Simulation summary

At the r²SCAN+rVV10 with HSE06 band edges level, R-3m Ti8C5(01-12) on Fm-3m MgO(100) (remark: this method failed a lab check: a barrier's change between two metals on one substrate) shows an electron barrier of 2.30 eV and a hole barrier of 4.39 eV.
At the r²SCAN+rVV10 with HSE06 band edges level, the P42/mnm IrO2(110)/P42/mnm ZnF2(110) interface (remark: this method failed a lab check: a barrier's change between two metals on one substrate) shows an electron barrier of 2.17 eV and a hole barrier of 3.99 eV.
According to r²SCAN+rVV10 with HSE06 band edges, the Pm-3m FeRh(110)/F-43m ZnTe(110) interface (remark: this method failed a lab check: a barrier's change between two metals on one substrate) has an electron barrier of 0.981 eV and a hole barrier of 1.05 eV.
According to r²SCAN+rVV10 with HSE06 band edges, the Pnma Ni3B(010)/I-42d ZnCN2(110) interface (remark: this method failed a lab check: a barrier's change between two metals on one substrate) has an electron barrier of 2.61 eV and a hole barrier of 2.31 eV.
According to r²SCAN+rVV10 with HSE06 band edges, the Pmmn CuTe(001)/R-3m CdCl2(0001) interface (remark: this method failed a lab check: a barrier's change between two metals on one substrate) has an electron barrier of 0.851 eV and a hole barrier of 4.01 eV.
At the r²SCAN+rVV10 with HSE06 band edges level, the Fm-3m Ag(111)/P-3m1 MgCl2(0001) interface (remark: this method failed a lab check: a barrier's change between two metals on one substrate) shows an electron barrier of 1.88 eV and a hole barrier of 5.12 eV.
At the r²SCAN+rVV10 with HSE06 band edges level, monolayer HfSe2 on 1T-TaSe2 (remark: this method failed a lab check: a barrier's change between two contacts, against spectra) shows an electron barrier of 0.321 eV and a hole barrier of 0.815 eV.
At the r²SCAN+rVV10 with HSE06 band edges level, the P42/mnm RuO2(100)/P3221 SiO2(10-10) interface (remark: this method failed a lab check: a barrier's change between two metals on one substrate) shows an electron barrier of 4.54 eV and a hole barrier of 3.32 eV.
At the r²SCAN with hybrid band edges level, a Si0.8Sr0.2O1.8/GaN gate stack (remark: a learned potential made the glass; this method failed a lab check: barrier for electrons) shows an electron barrier of 3.20 eV.
According to r²SCAN+rVV10 with HSE06 band edges, the P63/mmc TaS2(0001)/Fm-3m BaSe(100) interface (remark: this method failed a lab check: a barrier's change between two metals on one substrate) has an electron barrier of 2.43 eV and a hole barrier of 0.239 eV.
According to r²SCAN+rVV10 with HSE06 band edges, the Fm-3m TiN(100)/P42/mnm ZnF2(100) interface (remark: this method failed a lab check: a barrier's change between two metals on one substrate) has an electron barrier of 0.215 eV and a hole barrier of 5.94 eV.
At the r²SCAN+rVV10 with HSE06 band edges level, the Pbam Y4C5(110)/Fm-3m NaH(100) interface (remark: this method failed a lab check: a barrier's change between two metals on one substrate) shows an electron barrier of 1.30 eV and a hole barrier of 3.59 eV.
At the r²SCAN+rVV10 with HSE06 band edges level, Ta(110)/BeO(11−20) shows an electron barrier of 4.63 eV.
According to r²SCAN+rVV10 with HSE06 band edges, P63/mmc Ti2AlN(10-10) on P42/mnm SnO2(101), fit 3 (remark: this method failed a lab check: a barrier's change between two metals on one substrate) has an electron barrier of -0.276 eV and a hole barrier of 3.13 eV.
At the r²SCAN+rVV10 with HSE06 band edges level, the Fm-3m AcH2(111)/P-3m1 MgCl2(0001) interface (remark: this method failed a lab check: a barrier's change between two metals on one substrate) shows an electron barrier of 0.00726 eV and a hole barrier of 6.99 eV.
According to r²SCAN+rVV10 with HSE06 band edges, Pt(001)/polar orthorhombic hafnia-type ZrO2(210) has an electron barrier of 2.73 eV.
At the r²SCAN+rVV10 with HSE06 band edges level, the P63/mmc Tl(0001)/P63mc AlN(0001)A interface (remark: this method failed a lab check: a barrier's change between two metals on one substrate) shows an electron barrier of 2.43 eV and a hole barrier of 3.22 eV.
At the r²SCAN+rVV10 with HSE06 band edges level, the P6/mmm LaCu2(10-11)/P63/mmc InGaO3(11-20) interface (remark: this method failed a lab check: a barrier's change between two metals on one substrate) shows an electron barrier of 0.0671 eV and a hole barrier of 3.23 eV.
According to r²SCAN+rVV10 with HSE06 band edges, the Fm-3m Pt(111)/P2/c MgWO4(010) interface (remark: this method failed a lab check: a barrier's change between two metals on one substrate) has an electron barrier of 1.39 eV and a hole barrier of 3.42 eV.
According to r²SCAN+rVV10 with HSE06 band edges, the P63/mmc Ti2AlN(0001)/R3c ZnSnO3(11-20) interface (remark: this method failed a lab check: a barrier's change between two metals on one substrate) has an electron barrier of -0.459 eV and a hole barrier of 3.60 eV.
According to r²SCAN+rVV10 with HSE06 band edges, the P-3m1 Ta2C(0001)/P63mc GaN(0001)A interface, lattice match 2 (remark: this method failed a lab check: a barrier's change between two metals on one substrate) has an electron barrier of 1.02 eV and a hole barrier of 2.18 eV.
According to r²SCAN+rVV10 with HSE06 band edges, monolayer WSe2 supported on 1T-TaSe2 (remark: this method failed a lab check: a barrier's change between two contacts, against spectra) has an electron barrier of 1.47 eV and a hole barrier of 0.281 eV.
At the r²SCAN+rVV10 with HSE06 band edges level, the P63/mmc Tm(10-10)/Pm-3m ScF3(100) interface (remark: this method failed a lab check: a barrier's change between two metals on one substrate; 4f levels left out) shows an electron barrier of 1.23 eV and a hole barrier of 7.56 eV.
At the r²SCAN with HSE06 band edges level, Ag on CdSe(10-10) (remark: this method failed a lab check: a barrier's change between two contacts on one III–V crystal; this method failed a lab check: a barrier's change between two nitrides or other such compounds on Si or Ge) shows an electron barrier of 0.0219 eV and a hole barrier of 1.39 eV. Experiment gives Ag on CdSe a Schottky barrier for electrons of 0.43 eV (300 K, vacuum cleaved, photoresponse).
At the r²SCAN+rVV10 with HSE06 band edges level, the P4/mmm Ba2Nb5O9(001)/Fm-3m SrS(100) interface (remark: this method failed a lab check: a barrier's change between two metals on one substrate) shows an electron barrier of 1.65 eV and a hole barrier of 1.77 eV.
At the r²SCAN with HSE06 band edges level, a Ba/AlSb(001) Schottky junction (remark: this method failed a lab check: a barrier's change between two contacts on one III–V crystal; this method failed a lab check: a barrier's change between two nitrides or other such compounds on Si or Ge) shows an electron barrier of 0.553 eV and a hole barrier of 1.02 eV.
According to r²SCAN+rVV10 with HSE06 band edges, the Fd-3m PrPt2(100)/P4/nmm SrHBr(001) interface (remark: this method failed a lab check: a barrier's change between two metals on one substrate; 4f levels left out) has an electron barrier of 1.54 eV and a hole barrier of 3.24 eV.
According to r²SCAN+rVV10 with HSE06 band edges, the P63/mmc Ti3AlC2(0001)/F-43m GaAs(111)A interface, lattice match 2 (remark: this method failed a lab check: a barrier's change between two metals on one substrate) has an electron barrier of 0.558 eV and a hole barrier of 0.748 eV.
According to r²SCAN with HSE06 band edges, Yb on Ge(110) (remark: this method failed a lab check: a barrier's change between two nitrides or other such compounds on Si or Ge) has an electron barrier of 0.550 eV and a hole barrier of 0.103 eV.
At the r²SCAN with HSE06 band edges level, an YSi/Si(110) Schottky junction, with As segregation (remark: this method failed a lab check: a barrier's change on adding atoms) shows an electron barrier of 0.450 eV and a hole barrier of 0.669 eV.
At the r²SCAN+rVV10 with HSE06 band edges level, the Fm-3m Pt(110)/Pnma MoO3(100) interface (remark: this method failed a lab check: a barrier's change between two metals on one substrate) shows an electron barrier of 0.268 eV and a hole barrier of 2.94 eV.
According to r²SCAN with HSE06 band edges, Cd on BeTe(110) (remark: this method failed a lab check: a barrier's change between two contacts on one III–V crystal; this method failed a lab check: a barrier's change between two nitrides or other such compounds on Si or Ge) has an electron barrier of 1.92 eV and a hole barrier of 0.486 eV.